Simulation summary

According to rev-vdW-DF2, a sheet of GeBi₂Se₂Te₂ (#160) (1L nanosheet) has an ionization potential of 5.2 eV.
At the PBE level, the (010) surface of monoclinic zirconium(IV) oxide (#14) (5.2 Å thick) shows an ionization potential of 3.8 eV.
According to LDA, a sheet of α-tin(II) oxide (2-layer slab) has an ionization potential of 4.8 eV. Experimentally, SnO (P4/nmm) has an ionisation energy of 4.65 eV (film, p-type, measured in air, photoelectron spectroscopy in air).
According to PBE, a neutral Ge vacancy in a sheet of GeS2 (36-atom cell) has an ionization potential of 5.8 eV.
According to PBE+D3(BJ), a sheet of 1T-SnSSe (1L nanosheet) (remark: doubtful) has an ionization potential of 6.3 eV.
According to HSE06, the (110) surface of rock-salt barium monotelluride (9.8 Å thick) has an ionization potential of 4.5 eV. Experiment gives BaTe (cubic, Fm-3m) an ionisation energy of 4.8 eV (298 K, photoelectric threshold).
At the PBE level, the (11-20) surface of La3LuO6 (P3m1) (7.7 Å film) shows an ionization potential of 4.1 eV.
At the HSE06@PBE level, the (112̄0) surface of MgZnO₂ (#156) (6.6 Å thick) shows an ionization potential of 7.3 eV.